optB88-vdW gives rhombohedral Co₄AlGe₃ (R3) a density of states within about 0.2 eV of the Fermi level of 0.697 states/eV per atom, a spin polarisation near the Fermi level of -51.30 % and a largest spin moment on one atom of 0.305 μB.
revPBE+SOC predicts that a two-dimensional crystal of TaS₂ (+1.5% biaxial strain in its plane) has a density of states within about 0.2 eV of the Fermi level of 0.532 states/eV per atom.
LDA predicts that cubic LiZnAuSn (F-43m) has a density of states within about 0.2 eV of the Fermi level of 0.228 states/eV per atom.
PBEsol predicts that C15 LaNi₂ (Fd-3m) has a density of states within about 0.2 eV of the Fermi level of 0.585 states/eV per atom.
PBE+D3(BJ) predicts that VWS3Se (P3m1) (on the lattice of TaWS3Se) has a density of states within about 0.2 eV of the Fermi level of 0.329 states/eV per atom, a spin polarisation near the Fermi level of -54.51 % and a largest spin moment on one atom of 0.755 μB.
PBE+SOC predicts that orthorhombic TaW (Cmmm) has a density of states within about 0.2 eV of the Fermi level of 0.783 states/eV per atom and a mean Fermi velocity of 5.932 10⁵ m/s.
LDA gives hexagonal ZrN (P6₃/mmc) (remark: doubtful) a density of states within about 0.2 eV of the Fermi level of 0.299 states/eV per atom and a mean Fermi velocity of 5.879 10⁵ m/s.
PBE+U gives tetragonal PbCo₂ZrO₆ (P4/mmm) a density of states within about 0.2 eV of the Fermi level of 0.124 states/eV per atom and a spin polarisation near the Fermi level of 92.62 %.
r²SCAN predicts that Cu2TeSe (P-6m2) has a density of states within about 0.2 eV of the Fermi level of 0.568 states/eV per atom and a mean Fermi velocity of 6.138 10⁵ m/s.
PBE+D3(BJ) predicts that orthorhombic Ag₆ZnSi (Pmm2) has a density of states within about 0.2 eV of the Fermi level of 0.253 states/eV per atom.
LDA gives hexagonal Fe₆GaBi (P-6m2) a density of states within about 0.2 eV of the Fermi level of 0.934 states/eV per atom, a spin polarisation near the Fermi level of -33.94 % and a largest spin moment on one atom of 2.014 μB.
RPBE gives Ag2NiO2 (R-3m) a density of states within about 0.2 eV of the Fermi level of 0.494 states/eV per atom, a spin polarisation near the Fermi level of 71.62 % and a largest spin moment on one atom of 0.601 μB.
PBE gives trigonal MoNbCN (P3m1) a density of states within about 0.2 eV of the Fermi level of 0.190 states/eV per atom and a mean Fermi velocity of 3.454 10⁵ m/s.
LAK predicts that rhombohedral VMoN₂ (R-3m) has a density of states within about 0.2 eV of the Fermi level of 0.786 states/eV per atom and a mean Fermi velocity of 4.103 10⁵ m/s.
LAK gives hexagonal PdFe (P-6m2) a density of states within about 0.2 eV of the Fermi level of 0.973 states/eV per atom, a mean Fermi velocity of 3.287 10⁵ m/s, a spin polarisation near the Fermi level of -75.52 % and a largest spin moment on one atom of 3.269 μB. In experiments on PdFe (CuAuI type, P4/mmm), the ordered moment is 2.85 μB (for Fe).
r²SCAN gives B2 CoGa (Pm-3m) (+3% biaxial strain in the (110) plane) a density of states within about 0.2 eV of the Fermi level of 0.556 states/eV per atom, a mean Fermi velocity of 2.733 10⁵ m/s, an energy relative to the unstrained cell of 20.62 meV/atom and a mean in-plane stress, positive in tension of 9.119 GPa.
r²SCAN predicts that hexagonal TaC (P6₃mc) has a density of states within about 0.2 eV of the Fermi level of 0.347 states/eV per atom.
LDA gives rhombohedral Ta₃NbC₄ (R-3m) (+1.5% biaxial strain in the (0001) plane) a density of states within about 0.2 eV of the Fermi level of 0.346 states/eV per atom and a mean in-plane stress, positive in tension of 9.088 GPa.
LDA predicts that PtNiGeSi (Pm) (at 7.5 GPa) has a density of states within about 0.2 eV of the Fermi level of 0.253 states/eV per atom.
PBEsol predicts that a two-dimensional crystal of ZrSnSe₄ (-2.4% biaxial strain in its plane) has a density of states within about 0.2 eV of the Fermi level of 0.196 states/eV per atom, an energy relative to the unstrained cell of 11.40 meV/atom and a mean in-plane stress, positive in tension of -1.928 N/m.
r²SCAN predicts that Pb2MgSn2Te5 (P4mm) (on the lattice of Pb2CdSn2Te5) (remark: doubtful) has a density of states within about 0.2 eV of the Fermi level of 0.245 states/eV per atom.
rSCAN predicts that Mo6PtNi (P4/mmm) has a density of states within about 0.2 eV of the Fermi level of 0.766 states/eV per atom.
PBEsol gives FeB-type HfSi (-2% biaxial strain in the (001) plane) a density of states within about 0.2 eV of the Fermi level of 0.242 states/eV per atom.
PBE predicts that WN (P63mc) (+2.4% biaxial strain in the (10-10) plane, other dimensions held) has a density of states within about 0.2 eV of the Fermi level of 0.694 states/eV per atom and a mean Fermi velocity of 3.883 10⁵ m/s.